Computed values

compound, symmetry, method, thin-film extinction coefficient (k) at λ = 193 nm, n_film(193 nm)
Zn7InCrSn3ON11, Pmn21, "r2SCAN with the gap of HSE06, with independent particles", 1.15, 2.20
Sn7TiMg8N16, Pmc21, "r2SCAN with the gap of HSE06, with independent particles", 1.20, 2.37